DFT-r2SCAN gives Ni3PdGa3Al (R3, No. 146) a calculated band gap of 0.00 eV.

DFT-r2SCAN predicts that Hf3Co4As4 (Pm) has a volume per atom of 15.6 A^3/atom.

DFT-r2SCAN gives VCu5Al2 (P4/mmm, No. 123) a V 3d projected DOS at the Fermi level (states/eV per V atom) of 0.66, a Cu 3d projected DOS at the Fermi level (states/eV per Cu atom) of 0.052 and an Al 3p projected DOS at the Fermi level (states/eV per Al atom) of 0.18.

r2SCAN+rVV10 gives C19H21NO3 (P1, No. 1) an average QTAIM atomic volume of C of 9.6 Å3, an average QTAIM atomic volume of H of 6.1 Å3, an average QTAIM atomic volume of O of 15.9 Å3 and an average QTAIM atomic volume of N of 10.8 Å3.

r2SCAN+rVV10 gives Ag3CuI4 (I-42m) an E_form of -0.22 eV per atom.

DFT-r2SCAN predicts that triple perovskite NaBa3Ir2O9 (P6_3/mmc, No. 194) has a magnetization M of 0.00 μB/atom.

DFT-r2SCAN predicts that GdRh3B2 (P6/mmm, No. 191) has an imaginary part of the interband dielectric function at 0.5 eV of 35, an imaginary part of the interband dielectric function at 0.75 eV of 31, an imaginary part of the interband dielectric function at 1 eV of 24, an imaginary part of the interband dielectric function at 1.25 eV of 28, an imaginary part of the interband dielectric function at 1.5 eV of 26 and an imaginary part of the interband dielectric function at 2 eV of 16.

DFT-r2SCAN predicts that MgPd4Ag4 (I4/mmm, No. 139) has an intensity reflection coefficient at 450 nm of 50 %, an intensity reflection coefficient at 550 nm of 56 %, an intensity reflection coefficient at 633 nm of 58 % and an intensity reflection coefficient at 650 nm of 59 %.

DFT-r2SCAN predicts that Sr2Ir3O9 (I23) has a modulus of rigidity (G) of 61.1 GPa, a Young modulus of 153 GPa, a Poisson's ratio (μ) of 0.25, a ρ of 7.72 g/cm^3, an incompressibility K of 102 GPa and a universal anisotropy index (5G_V/GR + KV/KR − 6) of 0.88.

DFT-r2SCAN gives BaAu2InGe (P4/nmm, No. 129) a Ba 5d projected DOS at the Fermi level (states/eV per Ba atom) of 0.53, an Au 5d projected DOS at the Fermi level (states/eV per Au atom) of 0.11, an In 5s projected DOS at the Fermi level (states/eV per In atom) of 0.043, an In 5p projected DOS at the Fermi level (states/eV per In atom) of 0.52, a Ge 4s projected DOS at the Fermi level (states/eV per Ge atom) of 0.041 and a Ge 4p projected DOS at the Fermi level (states/eV per Ge atom) of 0.61.

DFT-r2SCAN gives SrAuScSe3 (Cmcm) a ⟨q_Bader⟩(Sr) of 1.53 e, a ⟨q_Bader⟩(Au) of -0.24 e, a ⟨q_Bader⟩(Sc) of 1.82 e and a ⟨q_Bader⟩(Se) of -1.04 e.

DFT-r2SCAN gives K3NaMo2O8 (P-3m1) a ⟨q_Bader⟩(K) of 0.88 e, a ⟨q_Bader⟩(Na) of 0.89 e, a ⟨q_Bader⟩(Mo) of 2.66 e and a ⟨q_Bader⟩(O) of -1.10 e.

DFT-r2SCAN gives Ba2Pt3AgGe4 (P-4m2) a distance between the nearest platinum and germanium atoms of 2.57 Å, a distance between the nearest silver and germanium atoms of 2.64 Å and a distance between the nearest barium and germanium atoms of 3.39 Å.

DFT-r2SCAN predicts that Mg3CuGa2 (Ibam, No. 72) has a volume per atom of 18.2 A^3/atom.

DFT-r2SCAN predicts that Ba2Au4InSi3 (P-4m2) has an electronic DOS at the Fermi energy of 0.42 per eV per atom.

r2SCAN+rVV10 gives LaAuTe2 (Pm, No. 6) a mh at 6° to the (100) plane normal of 0.36 m0, a mh* along b of 1.9 m0 and a mh* (6° from c) of 2.1 m0.

DFT-r2SCAN predicts that Ti4Fe2Ga5 (P2/m, No. 10) has a ⟨q_Bader⟩(Ti) of 1.25 e, a ⟨q_Bader⟩(Fe) of -1.08 e and a ⟨q_Bader⟩(Ga) of -0.56 e.

r2SCAN+rVV10 gives BaPtAuSb2 (P2_1/m, No. 11) an electron occupation of the 5p subshell per barium atom of 6.0, a normalized first moment of the occupied Ba 5p projected density of states about EF of -13.58 eV, an electron occupation of the 5d subshell per platinum atom of 9.1, a normalized first moment of the occupied Pt 5d projected density of states about EF of -3.67 eV, an electron occupation of the 5d subshell per gold atom of 9.7 and a normalized first moment of the occupied Au 5d projected density of states about EF of -4.62 eV.

r2SCAN+rVV10 gives C14H22O4 (P2_1, No. 4) an energy above the convex hull of 163 meV/atom, an atomization energy per atom of 4.54 eV per atom and a ρ of 1.40 g/cm^3.

DFT-r2SCAN gives LaRuGa2 (Pnma) a resistivity–mean free path product along the worst axis of 143 ×10⁻¹⁶ Ω m².

DFT-r2SCAN gives GdAu2Zn3 (P6/mmm, No. 191) a site-projected magnetic moment of Gd of 7.13 μ_B.

r2SCAN+U predicts that Fe3Ti(PO4)6 (R3, No. 146) has an electron occupation of the 2p subshell per oxygen atom of 4.9 and a normalized first moment of the occupied O 2p projected density of states about EF of -2.90 eV.

r2SCAN shifted to the HSE06 gap predicts that Na4LiPu3O12 (Im-3m, No. 229) has a direct contribution to the absorption coefficient at 589 nm of 0.00 per μm and an ideal PCE at 0.5 μm absorber thickness (direct transitions only) of 8.4 %.

DFT-r2SCAN predicts that V3Cr2Ru3 (Immm, No. 71) has an electronic DOS at the Fermi energy of 0.76 per eV per atom.